With r2SCAN meta-GGA, we obtain for SrYNi2P2 [P63/mmc] an unscreened Drude ħω_p of 3.66 eV, a minimum unscreened ħω_p over polarizations of 0.62 eV, a lowest plasmon energy ħω_pl of 15.42 eV, an α_s (opaque sample) of 50 %, a visible transmittance T_vis at a film thickness of 10 nm of 43 % and a spectral width of the hyperbolic regime of 0.15 eV.
Calculations on orthorhombic Ba3ZnGa4 [Pmmn] with r2SCAN meta-GGA yield an unscreened Drude ħω_p of 1.88 eV, a minimum unscreened ħω_p over polarizations of 0.94 eV, a lowest plasmon energy ħω_pl of 10.23 eV, an α_s (opaque sample) of 50 %, a visible transmittance T_vis at a film thickness of 10 nm of 23 % and a spectral width of the hyperbolic regime of 0.00 eV.
Calculations on tetragonal Y2MgRu5Si2 [P4/mbm] with r2SCAN meta-GGA yield an unscreened Drude ħω_p of 3.30 eV, a minimum unscreened ħω_p over polarizations of 2.55 eV, a lowest plasmon energy ħω_pl of 18.33 eV, an α_s (opaque sample) of 47 %, a visible transmittance T_vis at a film thickness of 10 nm of 30 % and a spectral width of the hyperbolic regime of 0.00 eV.
With r2SCAN meta-GGA, we obtain for orthorhombic Zr4GaC2 [Cmcm] an unscreened Drude ħω_p of 3.38 eV, a minimum unscreened ħω_p over polarizations of 2.46 eV, a lowest plasmon energy ħω_pl of 18.02 eV, an α_s (opaque sample) of 52 %, a visible transmittance T_vis at a film thickness of 10 nm of 31 % and a spectral width of the hyperbolic regime of 0.00 eV.
Calculations on hexagonal Cu6InGe [P-6m2] with r2SCAN meta-GGA yield an unscreened Drude ħω_p of 7.40 eV, a minimum unscreened ħω_p over polarizations of 7.23 eV, a lowest plasmon energy ħω_pl of 13.92 eV, a plasmonic FOM (−Re ε/Im ε) at 633 nm of 0.93, an α_s (opaque sample) of 25 % and a visible transmittance T_vis at a film thickness of 10 nm of 30 %.
Calculations on trigonal CrRh2O6 [P-31m] with r2SCAN meta-GGA yield an unscreened Drude ħω_p of 1.54 eV, a lowest plasmon energy ħω_pl of 10.26 eV, an α_s (opaque sample) of 64 %, a visible transmittance T_vis at a film thickness of 10 nm of 52 %, a spectral width of the hyperbolic regime of 0.00 eV and an average interband contribution to Im(ε) in the 800–2500 nm range of 16.
With r2SCAN meta-GGA, we obtain for rhombohedral InTi3S6 [R-3] an unscreened Drude ħω_p of 2.17 eV, a minimum unscreened ħω_p over polarizations of 0.72 eV, a lowest plasmon energy ħω_pl of 0.72 eV, a transparency bandwidth above the plasmon resonance of 0.11 eV, an α_s (opaque sample) of 67 % and a visible transmittance T_vis at a film thickness of 10 nm of 51 %.
With r2SCAN meta-GGA, we obtain for orthorhombic Dy3Cu4Sn4 [Immm] an unscreened Drude ħω_p of 3.17 eV, a minimum unscreened ħω_p over polarizations of 2.51 eV, a lowest plasmon energy ħω_pl of 14.30 eV, an α_s (opaque sample) of 49 %, a visible transmittance T_vis at a film thickness of 10 nm of 24 % and a spectral width of the hyperbolic regime of 0.00 eV.
With r2SCAN meta-GGA, we obtain for orthorhombic HfAu4Ga [Cmmm] an unscreened Drude ħω_p of 4.52 eV, a minimum unscreened ħω_p over polarizations of 3.38 eV, a lowest plasmon energy ħω_pl of 11.85 eV, an α_s (opaque sample) of 44 %, a visible transmittance T_vis at a film thickness of 10 nm of 20 % and a spectral width of the hyperbolic regime of 0.00 eV.
Calculations on hexagonal Ir2ZnB [P63/mmc] with r2SCAN meta-GGA yield an unscreened Drude ħω_p of 7.55 eV, a minimum unscreened ħω_p over polarizations of 7.11 eV, a lowest plasmon energy ħω_pl of 17.80 eV, an α_s (opaque sample) of 33 %, a visible transmittance T_vis at a film thickness of 10 nm of 22 % and a spectral width of the hyperbolic regime of 0.00 eV.
With r2SCAN meta-GGA, we obtain for orthorhombic La3Ag4Au4 [Immm] an unscreened Drude ħω_p of 3.82 eV, a minimum unscreened ħω_p over polarizations of 3.36 eV, a lowest plasmon energy ħω_pl of 10.68 eV, a plasmonic FOM (−Re ε/Im ε) at 633 nm of 0.70, an α_s (opaque sample) of 37 % and a visible transmittance T_vis at a film thickness of 10 nm of 42 %.
Calculations on orthorhombic SrAg2Al [Pnma] with r2SCAN meta-GGA yield an unscreened Drude ħω_p of 2.88 eV, a minimum unscreened ħω_p over polarizations of 1.94 eV, a lowest plasmon energy ħω_pl of 8.66 eV, a plasmonic FOM (−Re ε/Im ε) at 633 nm of 0.39, an α_s (opaque sample) of 36 % and a visible transmittance T_vis at a film thickness of 10 nm of 23 %.
Calculations on orthorhombic LaZn2Al [Amm2] with r2SCAN meta-GGA yield an unscreened Drude ħω_p of 2.39 eV, a minimum unscreened ħω_p over polarizations of 2.26 eV, a lowest plasmon energy ħω_pl of 12.82 eV, a plasmonic FOM (−Re ε/Im ε) at 633 nm of 0.04, an α_s (opaque sample) of 38 % and a visible transmittance T_vis at a film thickness of 10 nm of 15 %.
Calculations on Sc4CuAgGa2 [R-3m] with r2SCAN meta-GGA yield an unscreened Drude ħω_p of 3.36 eV, a lowest plasmon energy ħω_pl of 13.29 eV, an α_s (opaque sample) of 50 %, a visible transmittance T_vis at a film thickness of 10 nm of 31 %, a spectral width of the hyperbolic regime of 0.00 eV and an average interband contribution to Im(ε) in the 800–2500 nm range of 26.
With r2SCAN meta-GGA, we obtain for cubic LaYRuPd [F-43m] an unscreened Drude ħω_p of 3.57 eV, a lowest plasmon energy ħω_pl of 10.28 eV, a plasmonic FOM (−Re ε/Im ε) at 633 nm of 0.20, an α_s (opaque sample) of 41 %, a visible transmittance T_vis at a film thickness of 10 nm of 28 % and an average interband contribution to Im(ε) in the 800–2500 nm range of 43.
Calculations on orthorhombic Ca7Tl2PbN2 [Cmmm] with r2SCAN meta-GGA yield an unscreened Drude ħω_p of 2.90 eV, a minimum unscreened ħω_p over polarizations of 1.76 eV, a lowest plasmon energy ħω_pl of 10.02 eV, an α_s (opaque sample) of 57 %, a visible transmittance T_vis at a film thickness of 10 nm of 33 % and a spectral width of the hyperbolic regime of 0.57 eV.
Calculations on orthorhombic Ag2BrF2 [Immm] with r2SCAN meta-GGA yield an unscreened Drude ħω_p of 2.78 eV, a minimum unscreened ħω_p over polarizations of 0.55 eV, a lowest plasmon energy ħω_pl of 2.81 eV, an interband transition threshold of 0.48 eV, a transparency bandwidth above the plasmon resonance of 0.80 eV and a plasmonic FOM (−Re ε/Im ε) at 633 nm of 1.7.
With r2SCAN meta-GGA, we obtain for hexagonal Y3AgIn5 [P-62m] an unscreened Drude ħω_p of 3.20 eV, a minimum unscreened ħω_p over polarizations of 2.85 eV, a lowest plasmon energy ħω_pl of 12.11 eV, an α_s (opaque sample) of 44 %, a visible transmittance T_vis at a film thickness of 10 nm of 21 % and a spectral width of the hyperbolic regime of 0.00 eV.
Calculations on cubic CaPd4In [F-43m] with r2SCAN meta-GGA yield an unscreened Drude ħω_p of 4.21 eV, a lowest plasmon energy ħω_pl of 8.74 eV, a plasmonic FOM (−Re ε/Im ε) at 633 nm of 0.42, an α_s (opaque sample) of 35 %, a visible transmittance T_vis at a film thickness of 10 nm of 22 % and an average interband contribution to Im(ε) in the 800–2500 nm range of 45.
Calculations on tetragonal CaScTiIr2 [I-4m2] with r2SCAN meta-GGA yield an unscreened Drude ħω_p of 3.61 eV, a minimum unscreened ħω_p over polarizations of 2.98 eV, a lowest plasmon energy ħω_pl of 11.38 eV, an α_s (opaque sample) of 50 %, a visible transmittance T_vis at a film thickness of 10 nm of 28 % and a spectral width of the hyperbolic regime of 0.00 eV.
Calculations on monoclinic Pd4CuSn [C2/m] with r2SCAN meta-GGA yield an unscreened Drude ħω_p of 6.04 eV, a minimum unscreened ħω_p over polarizations of 5.33 eV, a plasmonic FOM (−Re ε/Im ε) at 633 nm of 0.56, an α_s (opaque sample) of 34 %, a visible transmittance T_vis at a film thickness of 10 nm of 31 % and a spectral width of the hyperbolic regime of 0.00 eV.
With r2SCAN meta-GGA, we obtain for Sc3NiCu2Al3 [P-62m] an unscreened Drude ħω_p of 3.99 eV, a minimum unscreened ħω_p over polarizations of 2.99 eV, a lowest plasmon energy ħω_pl of 14.87 eV, a plasmonic FOM (−Re ε/Im ε) at 633 nm of 0.02, an α_s (opaque sample) of 42 % and a visible transmittance T_vis at a film thickness of 10 nm of 24 %.
Calculations on monoclinic La4P2SeCl [P2/m] with r2SCAN+rVV10 yield an unscreened Drude ħω_p of 3.49 eV, a minimum unscreened ħω_p over polarizations of 2.74 eV, a lowest plasmon energy ħω_pl of 1.88 eV, a transparency bandwidth above the plasmon resonance of 0.00 eV, an α_s (opaque sample) of 52 % and a visible transmittance T_vis at a film thickness of 10 nm of 81 %.
Calculations on tetragonal Ti2CrNiRh2Al2 [P-4m2] with r2SCAN meta-GGA yield an unscreened Drude ħω_p of 2.73 eV, a minimum unscreened ħω_p over polarizations of 2.67 eV, a lowest plasmon energy ħω_pl of 17.13 eV, an α_s (opaque sample) of 48 %, a visible transmittance T_vis at a film thickness of 10 nm of 22 % and a spectral width of the hyperbolic regime of 0.00 eV.
Calculations on orthorhombic TiW5 [Cmmm] with r2SCAN meta-GGA yield an unscreened Drude ħω_p of 5.91 eV, a minimum unscreened ħω_p over polarizations of 5.43 eV, a lowest plasmon energy ħω_pl of 10.49 eV, a plasmonic FOM (−Re ε/Im ε) at 633 nm of 0.06, an α_s (opaque sample) of 37 % and a visible transmittance T_vis at a film thickness of 10 nm of 19 %.
With r2SCAN meta-GGA, we obtain for tetragonal BaAu2Al2 [I4/mmm] an unscreened Drude ħω_p of 5.22 eV, a minimum unscreened ħω_p over polarizations of 3.59 eV, a lowest plasmon energy ħω_pl of 8.57 eV, a plasmonic FOM (−Re ε/Im ε) at 633 nm of 0.20, an α_s (opaque sample) of 38 % and a visible transmittance T_vis at a film thickness of 10 nm of 22 %.
Calculations on tetragonal Zr2WSi2 [P4/mbm] with r2SCAN meta-GGA yield an unscreened Drude ħω_p of 2.53 eV, a minimum unscreened ħω_p over polarizations of 2.43 eV, a lowest plasmon energy ħω_pl of 19.04 eV, an α_s (opaque sample) of 45 %, a visible transmittance T_vis at a film thickness of 10 nm of 23 % and a spectral width of the hyperbolic regime of 0.00 eV.
With r2SCAN meta-GGA, we obtain for monoclinic Hf2Zr3TiN6 [C2/m] an unscreened Drude ħω_p of 7.03 eV, a minimum unscreened ħω_p over polarizations of 6.89 eV, a lowest plasmon energy ħω_pl of 3.27 eV, a transparency bandwidth above the plasmon resonance of 0.00 eV, a plasmonic FOM (−Re ε/Im ε) at 633 nm of 4.3 and an α_s (opaque sample) of 16 %.
Calculations on tetragonal Pd6GaSe2 [I4mm] with r2SCAN meta-GGA yield an unscreened Drude ħω_p of 2.86 eV, a minimum unscreened ħω_p over polarizations of 1.95 eV, a plasmonic FOM (−Re ε/Im ε) at 633 nm of 0.38, an α_s (opaque sample) of 37 %, a visible transmittance T_vis at a film thickness of 10 nm of 23 % and a spectral width of the hyperbolic regime of 0.00 eV.
Calculations on YScNb2Ge2 [P4mm] with r2SCAN meta-GGA yield an unscreened Drude ħω_p of 3.55 eV, a minimum unscreened ħω_p over polarizations of 2.36 eV, a lowest plasmon energy ħω_pl of 16.82 eV, an α_s (opaque sample) of 48 %, a visible transmittance T_vis at a film thickness of 10 nm of 22 % and a spectral width of the hyperbolic regime of 0.00 eV.
Calculations on tetragonal V2CrB2 [P4/mbm] with r2SCAN meta-GGA yield an unscreened Drude ħω_p of 3.04 eV, a minimum unscreened ħω_p over polarizations of 2.98 eV, an α_s (opaque sample) of 41 %, a visible transmittance T_vis at a film thickness of 10 nm of 18 %, a spectral width of the hyperbolic regime of 0.00 eV and an average interband contribution to Im(ε) in the 800–2500 nm range of 48.
Calculations on tetragonal HfPd9Sn2 [P4/mmm] with r2SCAN meta-GGA yield an unscreened Drude ħω_p of 2.76 eV, a minimum unscreened ħω_p over polarizations of 2.52 eV, a plasmonic FOM (−Re ε/Im ε) at 633 nm of 0.03, an α_s (opaque sample) of 39 %, a visible transmittance T_vis at a film thickness of 10 nm of 14 % and a spectral width of the hyperbolic regime of 0.00 eV.